Computed values

AgNi<sub>2</sub>Co<sub>3</sub> (P-6m2, No. 187) by PET-OMat-S (machine-learned potential) (remark: without LO-TO splitting) → highest-frequency Γ mode without LO–TO splitting 280 cm^-1
BiIn<sub>2</sub>Au<sub>3</sub> (Cmcm, No. 63) by SevenNet-l3i5 (machine-learned potential) (remark: without LO-TO splitting) → highest-frequency Γ mode without LO–TO splitting 133 cm^-1
Ga<sub>3</sub>NPSb (Imm2, No. 44) by PET-MAD-S 1.6 (machine-learned potential) (remark: without LO-TO splitting) → highest-frequency Γ mode without LO–TO splitting 464 cm^-1
Sn<sub>4</sub>Al<sub>2</sub>Sr<sub>3</sub> (C2/m, No. 12) by MACE-MPA-0 (machine-learned potential) (remark: without LO-TO splitting) → highest-frequency Γ mode without LO–TO splitting 228 cm^-1
Ir<sub>3</sub>ZrMg<sub>2</sub> (Cmmm, No. 65) by PET-OMAD-S (machine-learned potential) (remark: without LO-TO splitting) → highest-frequency Γ mode without LO–TO splitting 361 cm^-1
GaHgTeI (P3m1, No. 156) by rVV10 (remark: without LO-TO splitting) → highest-frequency Γ mode without LO–TO splitting 230 cm^-1
YLaSeS (R3m, No. 160) by PBEsol (remark: without LO-TO splitting) → highest-frequency Γ mode without LO–TO splitting 296 cm^-1
CsRb4I5 (R-3m) by PBEsol (remark: without LO-TO splitting) → highest-frequency Γ mode without LO–TO splitting 95 cm^-1
ZnNi<sub>2</sub>Sc<sub>2</sub> (Immm, No. 71) by PBEsol (remark: without LO-TO splitting) → highest-frequency Γ mode without LO–TO splitting 280 cm^-1
ordered Mg<sub>0.4</sub>Cd<sub>0.6</sub>S<sub>0.4</sub>Se<sub>0.6</sub> (Cm, No. 8) by PBEsol (remark: without LO-TO splitting) → highest-frequency Γ mode without LO–TO splitting 335 cm^-1
Al<sub>5</sub>W<sub>2</sub> (P4/mbm, No. 127) by EAM (force field) (remark: without LO-TO splitting) → highest-frequency Γ mode without LO–TO splitting 283 cm^-1
TaMo2C (P63/mmc) by PBEsol (remark: without LO-TO splitting) → highest-frequency Γ mode without LO–TO splitting 677 cm^-1
Fe4Co4Ni5 (I4/m) by PET-OMat-S (machine-learned potential) (remark: without LO-TO splitting) → highest-frequency Γ mode without LO–TO splitting 268 cm^-1
Sc<sub>2</sub>Te<sub>3</sub> (scandium(III) telluride) (P2<sub>1</sub>/m, No. 11) by SevenNet-l3i5 (machine-learned potential) (remark: without LO-TO splitting) → highest-frequency Γ mode without LO–TO splitting 247 cm^-1
ordered Cd<sub>0.6</sub>Zn<sub>0.4</sub>S<sub>0.4</sub>Te<sub>0.6</sub> (Imm2, No. 44) by PBEsol (remark: without LO-TO splitting) → highest-frequency Γ mode without LO–TO splitting 268 cm^-1
Zr3CuAl3Si2 (P-62m) by PBEsol (remark: without LO-TO splitting) → highest-frequency Γ mode without LO–TO splitting 369 cm^-1